First-principles data

When SrAgGe₂ (space group Pnma) is calculated with r2SCAN meta-GGA, the resistivity times mean free path along worst axis is 74.5 ×10⁻¹⁶ Ω m².